At the HSE06 hybrid DFT level, potassium lithium fluoride (KLi2F3) (Immm) (ε_biax = +0.8% in the (010) plane) (remark: without LO-TO splitting) shows an ω_max(Γ) of 459 cm-1. According to PET-OMat-S+D3(BJ) (machine-learned potential), ordered AlI0.5Br0.5 (C2/m) (remark: without LO-TO splitting) has an ω_max(Γ) of 486 cm-1. According to PET-OMat-S (machine-learned potential), CdGaAsSe (R3m) (with the lattice vectors of CdInAsSe) (remark: without LO-TO splitting) has an ω_max(Γ) of 192 cm-1. According to PET-OMat-S+D3(BJ) (machine-learned potential), TeSe3O8 (Ama2) (-2% [010] uniaxial strain) (remark: without LO-TO splitting) has an ω_max(Γ) of 861 cm-1.